Simulation summary

Within BEEF-vdW on rescaled rev-vdW-DF2 geometries, C in place of one Ni atom in the top plane of the Ni-terminated δ-Ni2Si(100) surface (axes b < a < c, C relaxes off the site) (remark: the same calculation in rev-vdW-DF2 missed its lab check on pure metals) is found to have a segregation energy ΔE_seg referenced to a like site 4.4 Å beneath the surface (negative values favour this site) of -1.71 eV.

Nb on W's site at the stacking fault on (110) in WSi2 (I4/mmm) (with a shift of 1/4[1-11]) was studied in r2SCAN meta-GGA (remark: not checked against measurements), where its segregation energy at the site closest to the fault plane (negative = bound) equals -0.100 eV and its minimum segregation energy among sites near the fault, negative if attractive equals -0.139 eV.

Sn solute atom at an Hf lattice site near the I2 SF on (0001) of Hf (P6₃/mmc) was studied in r2SCAN meta-GGA (remark: not checked against measurements), where its segregation energy at the site closest to the fault plane (negative = bound) equals -0.458 eV.

Within r2SCAN meta-GGA, Sb_N at the (0001) I1 stacking fault in AlN (P6₃mc) (charge 0) (remark: not checked against measurements) is found to have a segregation energy at the site closest to the fault plane (negative = bound) of -0.334 eV and a Δγ per 1% of sites (dilute random solution estimate) of 0.0 mJ/m².

Within HSE06 on r2SCAN geometries (VASP), Y_Al at the ISF on the (111) plane in AlP (F4̄3m) (charge 0) (remark: not checked against measurements) is found to have a segregation energy at the site closest to the fault plane (negative = bound) of -0.150 eV.

Within PBEsol on r2SCAN geometries, Cd substituting for Pt at the (111) coherent twin boundary in Pt (Fm3̄m) (remark: not checked against measurements) is found to have a segregation energy at the site closest to the fault plane (negative = bound) of -0.037 eV and a minimum segregation energy among sites near the fault, negative if attractive of -0.063 eV.

Within HSE06 on r2SCAN geometries (VASP), Bi_C at the ISF on the (111) plane in C (Fd3̄m) (charge +1) (remark: not checked against measurements) is found to have a segregation energy at the site closest to the fault plane (negative = bound) of -0.866 eV.

Within RPBE on r2SCAN geometries, Hf substituting for Cu at an extrinsic stacking fault (ESF) on (111) in Cu (Fm3̄m) (remark: not checked against measurements) is found to have a segregation energy at the site closest to the fault plane (negative = bound) of -0.048 eV.

Interstitial Cu at the I1 stacking fault on (0001) in InN (P63mc) (charge +1) was studied in r2SCAN meta-GGA (remark: not checked against measurements), where its minimum segregation energy over sites in the planar fault, for the side of the polar fault on which the defect has the lower energy, negative if bound to the fault equals -0.107 eV.

In substituting for W at the unstable stacking fault for 1/2[11̄1] slip on (110) in W (Im3̄m) was studied in PBEsol on r2SCAN geometries (remark: not checked against measurements), where its segregation energy at the site closest to the fault plane (negative = bound) equals -0.841 eV.

Within RPBE on r2SCAN geometries, interstitial oxygen at a coherent (112) twin boundary in Mo (Im3̄m) (remark: not checked against measurements; the reference site may not be converged; may not be converged with the cell's size) is found to have a defect–fault interaction energy at the energetically preferred fault site, negative if attractive of -1.366 eV.

Within PBEsol on r2SCAN geometries, Ti on B's site at the intrinsic stacking fault on (111) in BN (F-43m) (charge +1) (remark: not checked against measurements) is found to have a dopant segregation energy at the site closest to the fault plane, taken from the side of the polar fault with the lower dopant energy, negative values meaning segregation is favored of -0.423 eV.

Within PBEsol on r2SCAN geometries, Be on Ta's site at the coherent twin boundary on (112) in Ta (Im-3m) (after sliding sideways from the ideal structure) (remark: not checked against measurements; the reference site may not be converged) is found to have a segregation energy at the site closest to the fault plane (negative = bound) of -0.108 eV and a minimum segregation energy among sites near the fault, negative if attractive of -0.185 eV.

Within PBEsol on rescaled r2SCAN geometries (VASP), Ca_Al at the ISF on the (111) plane in Al (Fm3̄m) (remark: not checked against measurements) is found to have a segregation energy at the site closest to the fault plane (negative = bound) of -0.210 eV.

C interstitial at the (0001) I2 stacking fault in Ti (P6₃/mmc) was studied in PBEsol on r2SCAN geometries (remark: not checked against measurements; may be too low, as whole planes slid), where its defect–fault interaction energy at the energetically preferred fault site, negative if attractive equals -0.171 eV.

V substituting for Rh at the (111) coherent twin boundary in Rh (Fm3̄m) was studied in RPBE on r2SCAN geometries (remark: not checked against measurements), where its segregation energy at the site closest to the fault plane (negative = bound) equals -0.062 eV and its minimum segregation energy among sites near the fault, negative if attractive equals -0.087 eV.

Zr on Ti's site at the coherent twin boundary through the cations on (111) in TiN (Fm-3m) was studied in r2SCAN meta-GGA (remark: not checked against measurements), where its segregation energy at the site closest to the fault plane (negative = bound) equals -0.380 eV and its Δγ per 1% of sites (dilute random solution estimate) equals -4.4 mJ/m².

Within PBEsol on r2SCAN geometries, V substituting for Ru at the (101̄1) coherent twin boundary in Ru (P6₃/mmc) (remark: not checked against measurements; the reference site may not be converged) is found to have a segregation energy at the smaller site in the fault plane (negative = bound) of -0.159 eV.

Al substituting for Mo at the (110) stacking fault in MoSi₂ (I4/mmm) (with a shift of 1/4[1-11]) was studied in RPBE on r2SCAN geometries (remark: not checked against measurements), where its segregation energy at the site closest to the fault plane (negative = bound) equals -0.120 eV.

Within BEEF-vdW on rescaled rev-vdW-DF2 geometries, Ru substituting for one Co atom at a depth of 3.0 Å in Co/Si-terminated CoSi(100) (remark: the same calculation in rev-vdW-DF2 missed its lab check on pure metals) is found to have a segregation energy ΔE_seg referenced to a like site 4.3 Å beneath the surface (negative values favour this site) of -0.10 eV.

Pd_Ir at the ISF on the (111) plane in Ir (Fm3̄m) was studied in r2SCAN meta-GGA (remark: not checked against measurements), where its segregation energy at the site closest to the fault plane (negative = bound) equals -0.143 eV.

Within RPBE on r2SCAN geometries, substitutional Ru on the Al sublattice at an anti-phase boundary on (110) in IrAl (Pm3̄m) (with a shift of 1/2[1-11], after sliding sideways from the ideal structure) (remark: not checked against measurements; the guest's magnetic state differs between sites) is found to have a segregation energy at the site closest to the fault plane (negative = bound) of -0.575 eV.

Within PBEsol on rescaled r2SCAN geometries (VASP), germanium occupying the silicon site at a fault with the (4,1) stacking sequence on the (0001) plane of SiC (P6₃mc) (4H polytype, Zhdanov numbers counted towards the Si face, charge 0) (remark: not checked against measurements) is found to have a segregation energy at the site closest to the fault plane (relative to the bulk hexagonal site, negative if bound) of 0.018 eV and a ΔE_seg = E(lowest-energy site near fault) − E(bulk hexagonal site) of 0.000 eV.

Within r2SCAN meta-GGA, In substituting for Cd at the (111) coherent twin boundary in CdTe (F4̄3m) (a rotation twin, charge +1) (remark: not checked against measurements) is found to have a dopant segregation energy at the site closest to the fault plane, taken from the side of the polar fault with the lower dopant energy, negative values meaning segregation is favored of 0.006 eV and a minimum segregation energy over sites near the planar fault, for the side of the polar fault on which the defect has the lower energy, negative if bound to the fault of 0.001 eV.